Simulation summary

infinite-layer FeSrO2 in P4/mmm by r²SCAN+U+rVV10 => net magnetization 0.0 μB/atom
tricalcium aluminate in I4/mmm by r2SCAN => net magnetization 0.0 μB/atom
L12 LaPd3 in Pm-3m by r2SCAN => net magnetization 0.0 μB/atom
CrTaO4 in P2/c by r2SCAN => cell volume per atom 11 Å³ per atom
W2LiBO8 in Pnn2 by r2SCAN => density 5.94 g cm⁻³, signed distance to the hull of all other phases (positive above) 34 meV atom⁻¹, cohesive energy Ec 6.24 eV/atom
SrMgTiO4 in P2/c by r2SCAN => density 4.05 g cm⁻³, cohesive energy Ec 5.95 eV/atom
La2Ni2In in P4/mbm by r2SCAN => cell volume per atom 23 Å³ per atom
RhZr2 in Fd-3m by r2SCAN => cell volume per atom 20 Å³ per atom
LaSnGe in Cmcm by r2SCAN => cell volume per atom 28 Å³ per atom
HgAg3RbS2 in P-3m1 by r2SCAN => net magnetization 0.0 μB/atom
cubic perovskite rubidium calcium fluoride by r2SCAN => formation energy from the elements -3.7 eV/atom
Li2EuSn in Fm-3m by r2SCAN => largest atomic magnetic moment 6.86 Bohr magnetons, saturation magnetisation μ_0M_s 0.94 T, modulus of the electron spin polarization P(EF) 84 %, energetic preference for ferromagnetism over the lowest-lying alternative ordering 2 meV per magnetic atom
AgTaCl7 in P-1 by r2SCAN => formation energy from the elements -1.2 eV/atom
Co5La in Cmmm by r2SCAN => formation energy from the elements 0.0 eV/atom
Ru2CeB2 in I4/mmm by r2SCAN => formation energy from the elements -0.5 eV/atom
Li3SbS3 in R3c by PBE => density 2.81 g cm⁻³, signed distance to the hull of all other phases (positive above) 13 meV atom⁻¹, cohesive energy Ec 3.35 eV/atom